Calculated properties

PBEsol on rescaled r2SCAN geometries predicts that an unsupported (111) film with a thickness of 1.78 nm, made of cubic iridium (space group No. 225) (8 atomic layers, with 7.8 O atoms/nm² adsorbed in an ordered layer on the top face, 300 K, current along [1-21]) (remark: not checked against measurements) has a Sharvin conductance per unit width of 32.7 G₀/nm, a Sharvin conductance per unit area of 1.43 ×10¹⁵ S/m², a ballistic conductance per unit area relative to bulk of 0.708, a conductivity ratio σ/σ_bulk assuming equal, constant relaxation times of 0.522 and a ballistic conductance normalized to the clean-film value in the same crystallographic direction of 0.855.
PBEsol + non-self-consistent spin-orbit coupling on rescaled r2SCAN geometries gives an unsupported (100) film with a thickness of 1.94 nm, made of cubic ruthenium aluminide (space group No. 221) (13 atomic layers, both faces Al-terminated, 300 K, current along [010]) (remark: not checked against measurements) a Sharvin conductance per unit width of 25.1 G₀/nm, a Sharvin conductance per unit area of 1.00 ×10¹⁵ S/m², a ballistic conductance per unit area relative to bulk of 0.794 and a conductivity ratio σ/σ_bulk assuming equal, constant relaxation times of 0.747.
PBEsol + non-self-consistent spin-orbit coupling on rescaled r2SCAN geometries gives an unsupported (11-20) film with a thickness of 1.76 nm, made of hexagonal ruthenium (space group No. 194) (13 atomic layers, 300 K, current along [1-100]) (remark: not checked against measurements; functionals differ widely on its moments) a Sharvin conductance per unit width of 15.4 G₀/nm, a Sharvin conductance per unit area of 0.683 ×10¹⁵ S/m², a ballistic conductance per unit area relative to bulk of 0.485 and a conductivity ratio σ/σ_bulk assuming equal, constant relaxation times of 0.206.
r²SCAN predicts that an unsupported (100) film with a thickness of 2.37 nm, made of cubic molybdenum (space group No. 229) (15 atomic layers, 300 K, current along [011]) (remark: not checked against measurements) has a Sharvin conductance per unit width of 24.1 G₀/nm, a Sharvin conductance per unit area of 0.791 ×10¹⁵ S/m², a ballistic conductance per unit area relative to bulk of 0.687 and a conductivity ratio σ/σ_bulk assuming equal, constant relaxation times of 0.410.